## InHg<sub>2</sub>Se (C2/m, #12), (1 1 0)-oriented surface, d<sub>slab</sub> = 7.8 Å
HSE06 hybrid DFT results
theoretical energy band gap: 1.06 eV

## LaPd2Ga (R-3m), (11-20) surface, 8.8 Å film
r2SCAN meta-GGA results
theoretical energy band gap: 0.00 eV

## BiCaO<sub>2</sub>I (I4mm, #107)
HSE06 hybrid DFT results
theoretical energy band gap: 2.79 eV

## Ba2Au (Fd-3m)
HSE06 hybrid DFT results
theoretical energy band gap: 0.00 eV

## AgCuAl2S4 (I-42m), (100) surface, 13.3 Å film
HSE06 hybrid DFT results
theoretical energy band gap: 1.76 eV

## CeAl (Cmcm)
HSE06 hybrid DFT results
theoretical energy band gap: 0.00 eV

## CdTe (P42/mnm), (100) surface, 11.9 Å film
HSE06 hybrid DFT results
theoretical energy band gap: 2.12 eV
observed: bulk CdTe (F-43m): band gap = 1.5 eV (bulk)

## Al<sub>2</sub>MoTi (Imm2, #44), (0 1 0)-oriented surface, d<sub>slab</sub> = 12.6 Å
HSE03 results
theoretical energy band gap: 0.00 eV